{"compound": "Q³ α-cristobalite SiO2(101) surface (4.9 SiOH nm⁻²)", "system": "gain peak (mostly the O-H stretch of weakly hydrogen-bonded OH bonded to Si; the highest in wavenumber of 3 such) in the infrared difference spectrum (after less before, reacting groups only, field normal to the surface, 20 cm-1 line width) of the step O-H* + MoOCl4 → O-MoOCl3* + HCl, cell area 1.6 nm²", "method": "r²SCAN+rVV10", "remark": "not checked against measurements; the product may have lower forms", "IR intensity gain per cell, expressed as a single line of equal peak height [km/mol]": 82}
{"compound": "clean alpha-Al2O3 (0001)", "system": "gain peak (mostly the antisymmetric C-H stretch of CH3 bonded to Si) in the infrared difference spectrum (after less before, reacting groups only, field normal to the surface, 20 cm-1 line width) of the step SiMe2(NMe2)2 → SiMe2(NMe2)* + NMe2*, cell area 1.4 nm²", "method": "r²SCAN+rVV10", "remark": "not checked against measurements; other bonds also changed, which the equation doesn't show; the product may have lower forms", "IR intensity gain per cell, expressed as a single line of equal peak height [km/mol]": 4.6}